formula  case  method  remark  mean initial-state Zn 1s binding-energy shift (of the 31 bonded to 4 O, relative to the mean of all) [eV]  mean initial-state Zn 1s binding-energy shift (of the 5 bonded to 5 O, relative to the mean of all) [eV]
amorphous In-Ga-Zn oxide (In:Ga:Zn = 5:1:6)  36 Zn atoms, defect-free, quenched sample 6  DFT (r2SCAN)  not checked against measurements; a learned potential made the glass  0.01  -0.06